[r²SCAN+rVV10] potassium cerium uranium telluride (K3CeU2Te6) in #12: formation energy per atom = -1.39 eV/atom
[r²SCAN+U] FrCo(SO4)2 in #2: formation energy per atom = -1.63 eV/atom
[r²SCAN+U] A-site-ordered perovskite YCu3Mn4O12 in Im-3: formation energy per atom = -1.86 eV/atom
[DFT (r2SCAN)] Hf2NbFe8Al in R3m: formation energy per atom = -0.18 eV/atom